Compound, Symmetry, Method, Result
potassium lithium tungstate, I-4, HSE06, ΔH_f -2.20 eV per atom
Cu2ZnBr2I2, P1, PBEsol, transverse sound velocity v_t of the polycrystalline aggregate 1.518 km/s; Debye temperature Θ_D from the average sound velocity 167.7 K